Calculated properties

orthorhombic BaSrCuO₃ (#47), periodic 1/1 multilayer; r²SCAN; average distance between Sr and its 7 nearest neighbours: 2.673 Å
monoclinic Sr₂CaIn₂Sb₄ (#12); r²SCAN; average distance between Sr and its 7 nearest neighbours: 3.510 Å